Computed values

Crystal & Symmetry & System & Theory & Remark & Result \\
\hline
rock salt AlN with Ca on 25% of the cation sites and Ge on 25% of the cation sites & - & stress-free, one quasi-random Al24Ca12Ge12N48 cell & r2SCAN+rVV10 & not checked against measurements & a 4.375 Å \\
rock-salt ZnO with 4.17% Al substitution and 2.08% compensating cation vacancies (both per cation site) & - & fully relaxed, single Zn$_{45}$Al$_{2}$O$_{48}$ SQS & r2SCAN & - & a 4.255 Å \\
perovskite SrHfO3 with 1 La for Sr and 1 Na for Sr in 8 formula units & - & lowest arrangement found, stress-free, space group Pm, pseudocubic axes a ≤ b ≤ c & PBEsol & not checked against measurements & lattice constant a 4.060 Å; b-axis lattice constant 4.062 Å; c lattice parameter 4.066 Å; volume per formula unit 67.04 Å^3; mean octahedron–anion–octahedron bond angle 155.2 degrees; maximum angular distortion of the unit cell from 90° 0.5 degrees \\
8-formula-unit perovskite BaTiO$_{3}$ cell containing 1 Y in place of Ti and 1 H on interstitial sites & - & lowest-energy config. found, stress = 0, SG P1, pseudocubic a ≤ b ≤ c & r2SCAN+rVV10 & not checked against measurements & lattice constant a 4.028 Å; b-axis lattice constant 4.066 Å; c lattice parameter 4.134 Å; volume per formula unit 67.70 Å^3; mean octahedron–anion–octahedron bond angle 171.0 degrees; maximum angular distortion of the unit cell from 90° 0.3 degrees \\
rutile-structured TiO$_{2}$ with 1 scandium substituted for titanium and 1 interstitially incorporated lithium per 16 formula units & - & most stable configuration found, cell and ions fully relaxed, P1 symmetry, ideal rutile axes (a ≤ b) & LDA & not checked against measurements; the rutile cell can't hold a distortion that may lower it & lattice constant a 4.550 Å; b-axis lattice constant 4.616 Å; c lattice parameter 2.929 Å; volume per formula unit 30.76 Å^3; maximum angular distortion of the unit cell from 90° 0.2 degrees \\
rocksalt (RS) AlN supercell with 18.8 substitutional Mg atoms per 100 cation sites and 6.25 compensating vacancies per 100 N sites & - & fully relaxed, single Al$_{39}$Mg$_{9}$N$_{45}$ SQS & r2SCAN+rVV10 & not checked against measurements & a 4.105 Å \\
zinc blende ZnO with Ga on 12.5% of the cation sites and compensating vacancies on 6.25% of the cation sites & - & stress-free, one quasi-random Zn39Ga6O48 cell & PBEsol & - & a 4.543 Å \\
B1-phase AlN with Li occupying 2.08% and Hf occupying 4.17% of cation sites & - & fully relaxed, single Al$_{45}$Hf$_{2}$LiN$_{48}$ SQS & LDA & not checked against measurements & a 4.045 Å \\
TiO$_{2}$ in the rutile structure with Ti partially replaced by Sc and P (1 and 1, respectively, in 16 formula units) & - & minimum-energy configuration among those tried, full stress relaxation, space group 42, ideal-rutile a ≤ b & r2SCAN+rVV10 & not checked against measurements & lattice constant a 4.564 Å; b-axis lattice constant 4.564 Å; c lattice parameter 2.948 Å; volume per formula unit 30.69 Å^3 \\
tetragonal TiAl$_{3}$ (titanium trialuminide) & I4/mmm, No. 139 & Al3Ti-type structure & RPBE & - & lattice constant a 3.872 Å; c lattice constant 8.676 Å \\
rock-salt SrO with 1 Mg for Sr in 16 formula units & - & stress-free, space group R3m, pseudocubic axes a ≤ b ≤ c & LDA & not checked against measurements & lattice constant a 5.038 Å; b-axis lattice constant 5.038 Å; c lattice parameter 5.038 Å; volume per formula unit 31.96 Å^3; maximum angular distortion of the unit cell from 90° 0.1 degrees \\
rock salt AlN with Be on 8.33% of the cation sites and Hf on 8.33% of the cation sites & - & stress-free, one quasi-random Al40Be4Hf4N48 cell & r2SCAN & not checked against measurements & a 4.096 Å \\
B1-phase ZnO with Li occupying 16.7% and Y occupying 16.7% of cation sites & - & fully relaxed, single Zn$_{32}$Li$_{8}$Y$_{8}$O$_{48}$ SQS & r2SCAN+rVV10 & not checked against measurements & a 4.355 Å \\
polar orthorhombic (Pca21) HfO2 with Sc on 6.25% of the cation sites and H on 3.12% of the anion sites & - & stress-free, one quasi-random Hf30Sc2O62H2 cell & LDA & not checked against measurements & a 5.172 Å; b lattice parameter 4.974 Å; c-axis lattice constant 5.000 Å \\
layered hexagonal (held flat) Zn0.67Mg0.33O with La on 8.33% of the cation sites and compensating vacancies on 4.17% of the cation sites & - & stress-free, one quasi-random Zn26Mg16La4O48 cell & PBEsol & not checked against measurements & a 3.518 Å; c-axis lattice constant 4.400 Å \\
Ruddlesden-Popper Sr4Sn3O10 & - & stress-free, space group P21/c, the ideal Ruddlesden-Popper cell's axes a ≤ b & PBEsol & the Ruddlesden-Popper cell can't hold tilts that may lower it & lattice constant a 4.057 Å; b-axis lattice constant 4.057 Å; c lattice parameter 28.689 Å; volume per formula unit 236.04 Å^3 \\
polar orthorhombic (Pca21) Hf0.5Zr0.5O2 with Sr on 6.25% of the cation sites and Ta on 12.5% of the cation sites & - & stress-free, one quasi-random Hf13Zr13Ta4Sr2O64 cell & r2SCAN & not checked against measurements & a 5.285 Å; b lattice parameter 5.063 Å; c-axis lattice constant 5.118 Å \\
Sr/Ti co-doped zinc-blende AlN (12.5% Sr and 12.5% Ti, as fractions of cation sites) & - & fully relaxed, single Al$_{36}$Sr$_{6}$Ti$_{6}$N$_{48}$ SQS & LDA & not checked against measurements & a 4.500 Å \\
In/Gd co-doped zinc-blende AlN (16.7% In and 16.7% Gd, as fractions of cation sites) & - & fully relaxed, single Al$_{32}$In$_{8}$Gd$_{8}$N$_{48}$ SQS & r2SCAN & not checked against measurements & a 4.626 Å \\
(Ca, Hf) co-doped layered hexagonal AlN with 8.33% Ca and 8.33% Hf on the cation sites, layers held flat & - & in-plane lattice fixed to that of wurtzite (0001) at -3% biaxial strain, one Al$_{40}$Ca$_{4}$Hf$_{4}$N$_{48}$ special quasirandom structure & PBEsol & not checked against measurements & a 3.114 Å; c-axis lattice constant 4.794 Å \\
Sr/Si co-doped zinc-blende AlN (16.7% Sr and 16.7% Si, as fractions of cation sites) & - & fully relaxed, single Al$_{32}$Sr$_{8}$Si$_{8}$N$_{48}$ SQS & r2SCAN+rVV10 & not checked against measurements & a 4.516 Å \\
h-BN-like ZnS with 33.3% Ca substitution on the cation sublattice, layers constrained to be planar & - & fully relaxed, single Zn$_{32}$Ca$_{16}$S$_{48}$ SQS & r2SCAN & not checked against measurements & a 4.230 Å; c-axis lattice constant 5.763 Å \\
cubic zinc-blende ZnO with 16.7% of the cations substituted by Mn & - & fully relaxed, single Zn$_{40}$Mn$_{8}$O$_{48}$ SQS & r2SCAN & not checked against measurements; an electronic state is unsure & a 4.582 Å \\
(Ca, Ti) co-doped layered hexagonal GaN with 8.33% Ca and 8.33% Ti on the cation sites, layers held flat & - & in-plane lattice fixed to that of wurtzite (0001) at -2% biaxial strain, one Ga$_{40}$Ca$_{4}$Ti$_{4}$N$_{48}$ special quasirandom structure & r2SCAN+rVV10 & not checked against measurements & a 3.174 Å; c-axis lattice constant 5.256 Å \\